Calculated properties

the Mo2N(001) slab (β phase, Mo/N termination) with Mo(NH)(CO) adsorbed was studied in optB88-vdW//rev-vdW-DF2 (remark: the same calculation in rev-vdW-DF2 missed its lab check), where its formation energy w.r.t. Mo(s) + CH4(g) + H2O(g) + NH3(g) + H2(g) equals 1.18 eV.
Cl_i in a-In-Ga-Zn-O (In:Ga:Zn = 5:1:3) (mean across sites, E_F at CBM, reservoir ½Cl2) was studied in DD-PBE0 (remark: a learned potential made the glass; not checked against measurements), where its formation energy in charge state -1 equals -0.70 eV.
A C atom (bonded to 3 H and C; one of 3 alike) of intact adsorbed NEt3 on pristine Ru(0001) (adsorbate coverage of 0.99 per nm²) was studied in PBEsol ΔSCF on r²SCAN+rVV10 geometries (remark: not checked against measurements; the hole is probably overscreened in this small cell; a charge-transfer final state, so the main line may lie higher), where its core-level C 1s binding-energy shift (relative to C bonded to 3 H and C in gaseous NEt3, after adding the adsorbate-free surface's work function) equals 0.25 eV.
Within RPBE//r²SCAN+rVV10, the reaction Ti* + 4 F* + HCl(g) → Ti vacancy + TiF3Cl(g) + HF(g) at a top Ti atom (originally bonded to 4 O and 2 F) on fluorinated anatase TiO2(101), with 10.3 F per nm² (simulation cell with a 1.16 nm² cross-section parallel to the surface) (remark: r2SCAN+rVV10 missed its lab check on which materials etch) is found to have an energy change of the overall reaction per etched atom of 1.42 eV.
Within r²SCAN, migration of the Mo interstitial in ferroelectric orthorhombic hafnia (path: the lowest for long-range travel along one line, charge +2) (remark: a change of spin could lower the barrier; a rival form or path lies close; not checked against measurements) is found to have an E_m(ΔV/V_0 = -1.5%, hydrostatic strain) of 2.974 eV, an E_m(ΔV/V_0 = +1.5%, hydrostatic strain) of 2.980 eV, an E_m under [100] uniaxial stress at -1% strain of 2.982 eV and an E_m under [100] uniaxial stress at +1% strain of 2.993 eV.
A substitutional P impurity at the Si site (P_Si) in hafnon (hafnium silicate) (charge -2, spin 1/2, about C1 symmetry, nucleus: O with 1 P at 1.80 Å and 2 Hf at 2.03 to 2.08 Å, 1.8 Å from the atom with the most spin) was studied in HSE (remark: this charge is never the stable one), where its isotropic ¹⁷O hyperfine constant A_iso equals -120 MHz, its b(¹⁷O) in A∥ = a + 2b equals -19.0 MHz, its net unpaired spin inside the atomic Voronoi polyhedron equals 0.126 electrons, its atomic s spin population ρ_s (PAW sphere) equals 0.013 electrons and its net p-electron spin within the atom's projector augmented-wave sphere equals 0.088 electrons.
A Si interstitial (Si_i) in ordered Hf0.5Zr0.5O2 (No. 2) (ordered alloy) was studied in DD-RSH-CAM (remark: a further charge may be stable; a lower state may be missing; this method missed its lab check), where its q_max (stable charge states) equals 4 e and its lowest stable charge state equals 0.00 e.
Within r²SCAN on r²SCAN+rVV10 geometries, the reaction Si-N + NH3 → Si-NH2 + H-N of one molecule with one Si-N bond in hydrogenated a-SiCN containing 39 atom % H (Si36N22C28H54 supercell) (one 1.77 Å Si–N linkage selected for low TS energy, attack at the Si center bearing 2 N and 2 C, leaving N carrying 1 H and 2 Si at 116° and 118° to the linkage) (remark: the same calculation in r2SCAN+rVV10 missed its lab check on reaction energies; the glass is a bond-switching model) is found to have a reaction energy relative to the gas-phase molecule and the pristine glass (negative = exothermic) of -0.06 eV.
vacancy-compensated Lu-doped Pca2₁ ZrO2, Lu on 6.25% of cation sites and vacancies on 1.56% of O sites (ε_biax = +2%, (001) film, one Zr30Lu2O63 SQS, monodomain, axes: 1 long, 3 along P (P = 0 in fluorite)) was studied in r²SCAN (remark: not checked against measurements), where its piezoelectric modulus e33 equals -1.90 C/m2, its piezoelectric modulus e31 equals -3.02 C/m2, its piezoelectric modulus e32 equals -2.04 C/m2, its piezoelectric modulus e15 equals -0.55 C/m2 and its piezoelectric modulus e24 equals 0.51 C/m2.
Within DFT-LDA, layered hexagonal AlN, held flat (wz (0001) in-plane lattice, ε_∥ = -3%) (remark: not checked against measurements) is found to have a lattice constant a of 2.996 Å and a lattice constant c of 4.505 Å.
Within LAK on r²SCAN geometries, a Zn atom (bonded to 4 O; to 5 O without the defect; 2.32 Å from the defect) at an O vacancy (charge +2; the missing O was bonded to 2 In, 1 Ga and 1 Zn; nearest metals In at 2.0 Å, Zn at 2.3 Å, Ga at 2.3 Å, In at 2.7 Å and In at 3.4 Å) in a-In–Ga–Zn–O with cation ratio In:Ga:Zn = 4:2:3 (remark: such values missed their lab check; a learned potential made the glass; the structure isn't a minimum in HSE06) is found to have a ⁶⁷Zn quadrupole coupling constant (C_Q) of 32.5 MHz.
the Rh atom adsorbed on Si-terminated B20-RhSi(111) (most stable termination, unreconstructed) was studied in RPBE (remark: the same calculation in r2SCAN missed its lab check on pure metals' adatoms; this ideal face wouldn't be stable in equilibrium), where its migration energy barrier equals 1.80 eV.
the gas-phase dissociative ionization e⁻ + ZrF2(NMe2)2 → ZrF2(NMe2)⁺ + NMe2 + 2 e⁻ was studied in r²SCAN-D4//ωB97X-D3(BJ) (remark: not checked against measurements), where its thermochemical threshold at 0 K equals 10.19 eV.
Within r²SCAN on r²SCAN+rVV10 geometries, a surface Zr atom (bonded to 6 O, and to O of the adsorbate; 1.6 Å below the adsorbate-free surface's top heavy atom) beside intact adsorbed Mo(CO)6 on hydroxylated m-ZrO2(-111) at a bridging OH coverage of 4.5 nm⁻² (adsorbate coverage of 0.75 per nm²) is found to have a Q_Bader of Zr (ground state) of 2.63 e and a final-state Bader charge of Zr, including the core-hole charge of 2.69 e.
perovskite-type PbHfO3 (sp. gr. R3c, zero-stress lattice held fixed, one domain at 0 K, pseudocubic a, b, c from shortest to longest) was studied in DFT-LDA (remark: not checked against measurements; the cell is polar, so this may be a frozen ferroelectric's response), where its secant permittivity along c between ±1 MV/cm equals 73.3, its field-induced polarization at 1 MV/cm along c (stiffer field polarity) equals 5.38 μC/cm2, its electrostatic energy density stored under a c-axis field of 1 MV/cm in the stiffer sense equals 2.61 J/cm³, its change in c-axis polarization on applying 1 MV/cm along c with the softer polarity equals 7.43 μC/cm2 and its dielectric energy storage density at 1 MV/cm along the more polarizable of the +c and −c directions equals 3.98 J/cm³.
Within PBE0-D3(BJ) on r²SCAN+rVV10 geometries, the reaction Si-O + HF → Si-F + H-O of one molecule with one Si-O bond in Zn2SiO4 in non-crystalline form (mean value for 3 representative bonds) (remark: the same calculation in r2SCAN+rVV10 missed its lab check on reaction energies; a learned potential made the glass; the search is unsure in glasses with a metal; many such bonds gave no path; at some sites the attacked bond doesn't fully break) is found to have a reaction energy relative to the gas-phase molecule and the pristine glass (negative = exothermic) of -0.14 eV.